{"compound": "monoclinic zirconia", "system": "point defect Y(Zr), charge +1, spin 1, about C1 symmetry, nucleus: Zr with 7 O at 2.09 to 2.17 Å, 2.17 Å from the atom with the most spin", "method": "r2SCAN on HSE06 geometries", "remark": "a lower, rearranged state exists; the isotropic part lacks core polarization; in a test radical the isotropic part was over 25% off the all-electron value", "axial ⁹¹Zr hyperfine coupling b (A∥ = a + 2b) [MHz]": 0.19}
{"compound": "wurtzite AlN", "space_group": "P63mc", "system": "S on N's site next to a vacancy of Al, charge -1, spin 1/2, about C1 symmetry, nucleus: Al with 3 N at 1.86 to 1.88 Å and 1 S at 2.23 Å, 5.16 Å from the atom with the most spin", "method": "DD-PBE0 on HSE06 geometries", "quadrupole coupling eQVzz/h of ²⁷Al [MHz]": 8.08, "net spin on the atom (in its Voronoi cell) [electrons]": 0.009}
{"compound": "clean Pd(111)", "system": "C atom (in C5MoO5; bonded to O and Mo, and to Pd of the surface; one of 3 alike) of reacted Mo(CO)6 (split into C5MoO5 (on Pd) and CO (on Pd)), adsorbed at a surface density of 0.95 × 10¹⁴ per cm²", "method": "r2SCAN+rVV10", "remark": "other products may be lower", "bond length C-O [Å]": 1.17, "bond length C-Mo [Å]": 2.00, "bond length C-Pd (to the surface) [Å]": 2.23, "height above the adsorbate-free surface's top heavy atom [Å]": 2.2}
{"compound": "gaseous Hf(NMe2)3(OSiH3)", "system": "name: tris(dimethylamido)(siloxo)hafnium", "method": "binary-encounter-Bethe (BEB) theory on Hartree-Fock orbitals with an ωB97M-V threshold", "remark": "not checked against measurements", "peak total electron-impact ionization cross section [Å²]": 32.6, "electron energy at the peak of the ionization cross section [eV]": 76}
{"compound": "CoCl2(10-14) with one added CoCl2 unit", "system": "reaction Co(PEt3)2* + 2 Cl* → CoCl2(PEt3)2(g) at the added Co atom (originally bonded to 4 Cl), surface unit cell of 1.49 nm²", "method": "RPBE//r2SCAN+rVV10", "remark": "not checked against measurements; another spin state is close in energy; its electronic state is in doubt", "desorption energy of the etch product [eV]": -0.20}
{"compound": "Ga-Zn-O in the amorphous phase (Ga:Zn at. ratio 1:2)", "system": "O atom (bonded to 1 Ga and 2 Zn at 1.80 to 1.97 Å), quenched sample no. 7, free of defects", "method": "r2SCAN with semicore states", "remark": "such values missed their lab check; a learned potential made the glass", "quadrupole coupling C_Q of ¹⁷O [MHz]": 4.13}
{"compound": "amorphous Ga-Zn oxide (Ga:Zn = 5:1)", "system": "O atom (bonded to 2 Ga and 1 Zn at 1.83 to 1.99 Å), defect-free, quenched sample 4", "method": "LAK on r2SCAN geometries", "remark": "such values missed their lab check; a learned potential made the glass", "quadrupole coupling C_Q of ¹⁷O [MHz]": 5.02}
{"compound": "HZO", "space_group": "Pc, No. 7", "system": "(Ta(Hf) + Al(Zr)) complex, polar orthorhombic, layer-by-layer Hf/Zr ordering on (001), defect charge -2", "method": "DFT (r2SCAN)", "Bader charge of O (one atom 3.0 Å from the defect's centre, the lower in value of 2 sorts there) [e]": -1.41, "Bader charge of O (mean over 2 atoms 3.0 Å from the defect's centre, the higher in value of 2 sorts there) [e]": -1.30, "Bader charge of O (one atom 3.2 Å from the defect's centre, the lower in value of 2 sorts there) [e]": -1.42, "Bader charge of O (one atom 3.2 Å from the defect's centre, the higher in value of 2 sorts there) [e]": -1.33, "Bader charge of O (one atom 3.8 Å from the defect's centre) [e]": -1.40, "Bader charge of O (one atom 3.9 Å from the defect's centre) [e]": -1.36}
{"compound": "CaF2", "space_group": "Fm-3m", "system": "vacancy of Ca next to interstitial H, charge -1, C2v symmetry, local vibrational mode: the highest of 4, a bend or wag of H across its bonds to F and F", "method": "PBEsol at r2SCAN's lattice", "harmonic wavenumber (72-site cell, one k-point) [cm-1]": 1373}
{"compound": "gas-phase ligand-exchange reaction BH(CH3)2 + SiH4 → BH2CH3 + SiH3CH3", "method": "transition-state theory with Eckart tunneling on r2SCAN-D4//ωB97X-D3(BJ)", "remark": "not checked against measurements", "log10 of the rate constant in cm³ molecule⁻¹ s⁻¹ (100 °C, high-pressure limit)": -26.6, "log10 of the rate constant in cm³ molecule⁻¹ s⁻¹ (200 °C, high-pressure limit)": -23.9, "log10 of the rate constant in cm³ molecule⁻¹ s⁻¹ (300 °C, high-pressure limit)": -22.1, "log10 of the rate constant in cm³ molecule⁻¹ s⁻¹ (400 °C, high-pressure limit)": -20.9}
{"compound": "clean W(110)", "system": "ordered monolayer of the amine C6H7N (R-NH2 → RNH2*, R = phenyl), 3.54 × 10¹⁴ molecules/cm², 1 per cell", "method": "rev-vdW-DF2", "remark": "this kind of calculation missed its lab check; a ring has leant over, and binds through its carbons", "monolayer thickness (from the uncoated surface's top atom to the molecules', not counting H) [Å]": 4.1}
{"compound": "In-Zn-O in the amorphous phase (In:Zn at. ratio 5:1)", "system": "H atom (of a hydroxyl; nearest O at 1.002 and 1.73 Å; its O has In at 2.14 Å (which has 4 O), In at 2.20 Å (5 O), In at 2.58 Å (6 O)) at an O vacancy holding two H (charge +2; as one H on metal and a hydroxyl; the missing O was bonded to 3 In; nearest metals In at 1.9 Å, In at 2.2 Å, In at 2.7 Å, In at 3.1 Å and In at 3.3 Å)", "method": "DFT (r2SCAN)", "remark": "such values missed their lab check, which had only other elements; a learned potential made the glass", "quadrupole coupling C_Q of ²H [MHz]": 0.188, "field-gradient asymmetry η": 0.03}
{"compound": "aqueous cleavage of the Ga-O bond of Ga(OH)2(H2O)-OSn(OH)3 (a cluster model of an oxide of In, Ga, Zn or Sn, such as IGZO or ITO) by HF with H3O⁺", "system": "pathway with the new ligand coordinating to the metal first, 3 additional explicit waters, preformed etchant complex at 1 mol/L", "method": "r2SCAN-D4/SMD//B3LYP-D4", "remark": "this method missed its lab check; includes the metal's uptake of water; the metal may hold too few waters; forms with a further bridge, which can be much lower, were left out", "Gibbs energy of the reactant complex relative to the separated reactants (25 °C) [kJ/mol]": -113.1, "Gibbs energy of the first transition state relative to the separated reactants (Ga-F forms and 2 H transfers, 25 °C) [kJ/mol]": -86.9, "Gibbs energy of the intermediate relative to the separated reactants (with the bond whole and a new group other than water on the metal, 25 °C) [kJ/mol]": -135.9, "Gibbs energy of the second transition state relative to the separated reactants (Ga-O breaks and H transfer, 25 °C) [kJ/mol]": -87.4, "Gibbs energy of the product complex relative to the separated reactants (25 °C) [kJ/mol]": -120.1}
{"compound": "an extra O atom in amorphous VN", "system": "begun with parallel moments, mean over cells, without zero-point energy", "method": "r2SCAN on rescaled PBEsol geometries", "remark": "not checked against measurements; this functional tends to overestimate metals' moments; leaves out a cell with no converged saddle; for H in metallic glasses such barriers are mostly above the measured ones; a learned potential made the glass", "activation energy of permeation (per atom, from triplet O2 gas) [eV]": -0.74}
{"compound": "the reaction CH2CHCH* → CHCHCH* + H* on Al/Cu-terminated η2-CuAl(001) (axes b < c < a)", "method": "harmonic transition-state theory on rev-vdW-DF2", "remark": "this method missed its lab check on barriers", "log10 of the forward rate constant in s⁻¹ (200 °C)": 2.4, "log10 of the forward rate constant in s⁻¹ (300 °C)": 4.2, "log10 of the forward rate constant in s⁻¹ (400 °C)": 5.5, "log10 of the backward rate constant in s⁻¹ (300 °C, per site at unit coverages)": 6.1}
{"compound": "the reaction cyclo[CCHCHCHCH]* → CHCHCHCCH* on Al-terminated NiAl(100)", "method": "RPBE//rev-vdW-DF2", "activation barrier from the adsorbed reactant [eV]": 1.52}
{"compound": "TiSi2", "space_group": "Fddd", "system": "randomly placed S atoms on Si sites, 6.2 per 100 lattice sites, or 9% of the Si sites", "method": "DFT (PBEsol)", "density [g/cm³]": 4.22, "volume change from the perfect crystal with as many sites (uncertain by 0.5 points or more) [%]": -0.3}
{"compound": "trigonal ditantalum nitride", "space_group": "P-31m, No. 162", "system": "V dissolved, chemical potentials bounded by the elemental phases or spontaneous vacancy formation, competing compounds not considered", "method": "DFT (r2SCAN)", "remark": "this method missed its lab check", "equilibrium activation energy of diffusion by Ta vacancies, from its most stable site (Ta-rich) [eV]": 5.94, "equilibrium activation energy of diffusion by Ta vacancies, from its most stable site (N-rich) [eV]": 4.39}
{"compound": "bimolecular oxidative-addition reaction between Ru(CH2CHCHCH2)(CO)2(g) and CH3OH(g) producing RuH(CH2CHCHCH2)(CH3O)(CO)2(g)", "method": "ωB97X-D3(BJ)", "remark": "a species has a lower, rearranged form", "O-H distance (broken bond, in the product) [Å]": 2.55, "O-H Mayer bond order (broken bond, in the product)": 0.00, "Ru-O distance (new bond in the product) [Å]": 2.08, "Ru-O Mayer bond order (new bond in the product)": 0.59, "Ru-H distance (new bond in the product) [Å]": 1.58, "Ru-H Mayer bond order (new bond in the product)": 0.89}
{"compound": "dangling bond of O3≡Si• type near the Si(110)/SiO2 interface", "system": "4.3 Å into the amorphous SiO2 from interface 2, total charge 0, reaction: Si• + H2O → Si-OH + H", "method": "HISS", "remark": "one path at one site in one model; an end point may not be fully relaxed; more than one step, with one saddle converged; the path dips below its start; not checked against measurements", "forward barrier [eV]": 0.34}
{"compound": "single K atom on freestanding monolayer 1H-MoSe2 with one Mo and three adjacent Se atoms removed from the upper face", "system": "at the saddle point for penetration through the sheet", "method": "r2SCAN+rVV10", "height above the sheet's mid-plane [Å]": -0.51, "Bader charge of K [e]": 0.73, "Hirshfeld moment of K [μB]": 0.02, "net spin moment [μB]": 1, "shortest K-Se distance [Å]": 2.88, "shortest K-Mo distance [Å]": 3.27}
{"compound": "cubic ruthenium aluminide", "space_group": "Pm-3m, No. 221", "system": "point defect Sb(Ru), chemical potentials bounded by the elemental phases or spontaneous vacancy formation, competing compounds not considered", "method": "RPBE on r2SCAN geometries", "remark": "not checked against measurements; may not be converged with the cell's size", "solution energy (Ru-rich, Sb from bulk Sb) [eV]": 1.62, "solution energy (Al-rich, Sb from bulk Sb) [eV]": 0.35}
{"compound": "a-In–Ga–Zn–O with cation ratio In:Ga:Zn = 2:1:2", "system": "O atom (bonded to 3 In and 1 Zn; 2.47 Å from the defect) at interstitial H (charge -1; as a hydroxyl; nearest metals In at 2.6 Å, In at 2.6 Å, Zn at 2.8 Å, In at 2.9 Å and Zn at 3.1 Å)", "method": "HSE06 on r2SCAN geometries", "remark": "such values missed their lab check; a learned potential made the glass; it may ionize in a larger cell; metals trap two of the electrons, and in HSE06 such forms are almost never as stable as charge +1", "quadrupole coupling C_Q of ¹⁷O [MHz]": 2.82}
{"compound": "hexagonal lanthanum oxide", "space_group": "P-3m1, No. 164", "system": "point defect C(O), spin-polarized, total moment 1 μB at charge state +3 and 2 μB at charge state +2, not the lowest-energy structure but a metastable one at charge state +2", "method": "HISS", "remark": "one charge is never the lowest (negative U); a lower electronic state was found; the host also self-traps holes; such values missed their lab check", "emission width at 0 K (hole capture at charge +2) [eV]": 0.44}
{"compound": "InSe monolayer, free-standing, with one top-side Se point vacancy and one Mn atom", "method": "r2SCAN+rVV10", "remark": "not checked against measurements; a trap on the path costs more to leave; from below, a trap on the path costs more to leave; assumes that the spin changes freely; leaving the opening costs more", "barrier to pass through the sheet from where it lands (from above) [eV]": 0.64, "barrier to pass through the sheet from where it lands (from below) [eV]": 0.12}
{"compound": "In-Zn-O in the amorphous phase (In:Zn at. ratio 1:2)", "system": "In atom (bonded to 4 O; to 5 O without the defect; 2.64 Å from the defect) at an O vacancy (charge +2; the missing O was bonded to 2 In and 2 Zn; nearest metals Zn at 2.2 Å, In at 2.5 Å, Zn at 2.6 Å, In at 2.6 Å and Zn at 3.3 Å)", "method": "LAK on r2SCAN geometries", "remark": "such values missed their lab check, which had only other elements; a learned potential made the glass", "quadrupole coupling C_Q of ¹¹⁵In [MHz]": 163}
{"compound": "H-terminated Si0.5Ge0.5(100)-(2×1) with one H per dimer atom", "system": "etch step (*Ge)2(*SiH)Ge• + SF6(g) → (*Ge)2(*SiH)GeF + SF5(g) (the dangling bond taking F from SF6), 1.22 nm² supercell", "method": "r2SCAN+rVV10", "remark": "one random arrangement of the alloy", "Ge-F distance at the transition state (a bond that the reaction forms) [Å]": 2.33, "F-S distance at the transition state (a bond that the reaction breaks) [Å]": 1.78, "lower bound on the transition state's imaginary frequency [cm-1]": 429}
{"compound": "the gas-phase ligand exchange YCl3 + AlH(CH3)2 → YHCl2 + Al(CH3)2Cl", "method": "r2SCAN-D4//ωB97X-D3(BJ)", "remark": "not checked against measurements", "reaction enthalpy at 298 K [kJ/mol]": 61.0}
{"compound": "gas-phase protolysis TaH2(CH3O)Cp2 + CH3OH → TaH(CH3O)2Cp2 + H2", "method": "PW6B95-D3(BJ)//ωB97X-D3(BJ)", "remark": "the same calculation in ωB97M-V missed its lab check on activation energies; part of the path wasn't followed, so the barrier may be higher", "activation enthalpy at 298 K (from separated reactants, singlet path) [kJ/mol]": 93.5}
{"compound": "rutile tin dioxide", "system": "(Ta(Sn) + Al(Sn)) complex, charge +1, spin 1/2, about Cs symmetry, nucleus: Sn with 6 O at 2.03 to 2.25 Å, 2.25 Å from the atom with the most spin", "method": "r2SCAN on HSE06 geometries", "remark": "the isotropic part lacks core polarization", "isotropic ¹¹⁹Sn hyperfine coupling a [MHz]": 101, "axial ¹¹⁹Sn hyperfine coupling b (A∥ = a + 2b) [MHz]": 5.28}
{"compound": "monoclinic hafnium oxide", "space_group": "P21/c, No. 14", "system": "(Ta(Hf) + Lu(Hf)) complex, charge +1, spin 1/2, about C1 symmetry, nucleus: O with 3 Hf at 2.06 to 2.16 Å, 2.65 Å from the atom with the most spin", "method": "hybrid DFT (HSE06)", "isotropic ¹⁷O hyperfine coupling a [MHz]": -11.8, "axial ¹⁷O hyperfine coupling b (A∥ = a + 2b) [MHz]": -12.0, "net spin on the atom (in its Voronoi cell) [electrons]": 0.070, "net s spin on the atom (in its PAW sphere) [electrons]": 0.002, "net p spin on the atom (in its PAW sphere) [electrons]": 0.063}
{"compound": "N vacancy close to the GaN(1-100)/SiO2 interface", "system": "4.4 Å from interface 1 on the GaN side, site with 4 Ga neighbors", "method": "hybrid DFT (HSE06)", "remark": "one site in one model", "net spin moment (charge state +1) [μB]": 0.00, "shortest distance across the vacancy, Ga-Ga (charge state +1) [Å]": 3.22}